{"formula": "Ru", "sg": "Fm-3m, cubic", "case": "Se_Ru at the (111) intrinsic stacking fault", "xc": "r²SCAN (VASP)", "relaxation volume (far from the fault) [Å³]": 3.5}
{"formula": "bulk GaN (P63mc) in which germanium occupies 6.25% of the nitrogen positions (impurity density 2.7×10²¹ cm⁻³)", "case": "periodic neutral impurities, r2SCAN lattice of the undoped host, spin-orbit coupling neglected", "xc": "TASK on r²SCAN geometries", "remark": "not checked against measurements", "band velocity relative to the undoped band's (corrected for the array's band folding, valence band, at the level that one hole per dopant would reach)": 0.97, "spectral weight kept by the unfolded band (valence band, at the level that one hole per dopant would reach) [%]": 55, "share of the band on Ge (valence band, at the level that one hole per dopant would reach) [%]": 0.2, "share of the band on the replaced atom before doping (valence band, at the level that one hole per dopant would reach) [%]": 4.8}